DFT results

monoclinic C4H6N6S3 in #15 by rVV10 → reciprocal of the direction-averaged inverse hole effective mass 1.935 mₑ, isotropic shear modulus μ (Hill approximation) 7.95 GPa, modulus of elasticity (Hill average) 20.62 GPa, VRH Poisson's ratio 0.297